{"compound": "O_i in a-In-Zn-O (In:Zn = 1:1)", "system": "defect charge -1, three O–In bonds of 2.10, 2.12 and 2.13 Å", "method": "DFT-r2SCAN", "remark": "a learned potential made the glass", "Bader charge q_Bader of that O [e]": -1.15}
{"compound": "O_i in a-In-Ga-O (In:Ga = 2:1)", "system": "charge -1, with O bonded to Ga at 2.03 Å, In at 2.22 Å, In at 2.28 Å, In at 2.43 Å", "method": "DFT-r2SCAN", "remark": "a learned potential made the glass; a lower form of another sort isn't counted", "Bader charge q_Bader of that O [e]": -1.06}
{"compound": "O interstitial in 2:1:2 (In:Ga:Zn) amorphous In-Ga-Zn oxide", "system": "Q = -1, O coordination: 1 × Ga at 2.06 Å, 2 × In at 2.24, 2.30 Å", "method": "DFT-r2SCAN", "remark": "a learned potential made the glass; a lower form of another sort isn't counted", "Bader charge q_Bader of that O [e]": -0.98}
{"compound": "interstitial O in amorphous In-Zn oxide (In:Zn = 1:3)", "system": "charge -1, with O bonded to Zn at 1.93 Å, Zn at 2.04 Å, In at 2.24 Å, In at 2.25 Å", "method": "DFT-r2SCAN", "remark": "a learned potential made the glass", "Bader charge q_Bader of that O [e]": -1.14}